Simulation summary

Rb$_{2}$Cu$_{2}$ThTe$_{4}$ in C2/m, #12
functional: r2SCAN+rVV10
b-axis electron effective mass: 0.40 m_0
electron effective mass at 2° from the c axis: 0.44 m_0
m$_{e}$* (2° from a*): 4.3 m_0

KPd$_{2}$Sb$_{2}$ in C2/m, #12
functional: r2SCAN+rVV10
ε$_{2}$ at 0.5 eV excluding the intraband (Drude) term: 13
ε$_{2}$ at 0.75 eV excluding the intraband (Drude) term: 21
ε$_{2}$ at 1 eV excluding the intraband (Drude) term: 19
ε$_{2}$ at 1.25 eV excluding the intraband (Drude) term: 17
ε$_{2}$ at 1.5 eV excluding the intraband (Drude) term: 16
ε$_{2}$ at 2 eV excluding the intraband (Drude) term: 15

Zr3Ni2Si3 in Cmcm
functional: DFT (r2SCAN)
electronic DOS at the Fermi energy: 0.43 per eV per atom

ZrW3Fe8 in P3m1
functional: DFT (r2SCAN)
single-crystal elastic constant C11: 336 GPa
single-crystal elastic constant C12: 122 GPa
single-crystal elastic constant C13: 105 GPa
single-crystal elastic constant C33: 334 GPa
single-crystal elastic constant C44: 93.6 GPa
single-crystal elastic constant C14: 6.8 GPa

Ca8MgAu2 in C2/m
functional: DFT (r2SCAN)
resistivity–mean free path product along the worst axis: 32.2 ×10⁻¹⁶ Ω m²

NiPt$_{2}$ in Immm, #71
functional: DFT (r2SCAN)
plasma frequency: 6.40 eV
Fermi velocity v$_{F}$ (rms): 4.62 ×10⁵ m/s
ρλ: 6.69 ×10⁻¹⁶ Ω m²
plasma frequency along the direction where it is lowest: 5.93 eV
highest plasma frequency ω$_{p}$ in any direction: 7.15 eV
best-axis ρλ: 5.55 ×10⁻¹⁶ Ω m²

Mn$_{3}$GeN in Cmcm, #63
functional: DFT (r2SCAN)
minimum Mn–N interatomic distance: 1.95 Å
minimum Mn–Ge interatomic distance: 2.57 Å

CsCdCmTe$_{3}$ in Cmcm, #63
functional: r2SCAN+rVV10
5p-projected electron count per Cs site in the occupied bands: 6.0
occupied Cs 5p band centre relative to the VBM: -8.41 eV
4d-projected electron count per Cd site in the occupied bands: 10
occupied Cd 4d band centre relative to the VBM: -8.47 eV
occupation number n_6d per Cm atom: 2.0
occupation number n_5f per Cm atom: 7.2

K$_{4}$NpS$_{5}$ in I4/m, #87
functional: r2SCAN+rVV10
effective hole mass parallel to the ab plane: 9.5 m_0
effective mass of holes in the c direction: 16 m_0

dilead oxycarbonate in P2$_{1}$2$_{1}$2$_{1}$, #19
functional: DFT (r2SCAN)
effective mass of electrons: 1.00 m_0

Cu2Fe3Ti(PO4)6 in P1
functional: r2SCAN+U
magnetisation μ$_{0M}$: 0.33 T
electron spin polarisation at ε$_{F}$: 46 %

CaIn2SnBi2 in Pmc21
functional: r2SCAN+rVV10
barycentre of the filled part of the Sn 5p band referenced to the Fermi energy: -2.82 eV
6s-projected electron count per Bi site in the occupied bands: 1.8
barycentre of the filled part of the Bi 6s band referenced to the Fermi energy: -11.09 eV
6p-projected electron count per Bi site in the occupied bands: 3.4
barycentre of the filled part of the Bi 6p band referenced to the Fermi energy: -2.93 eV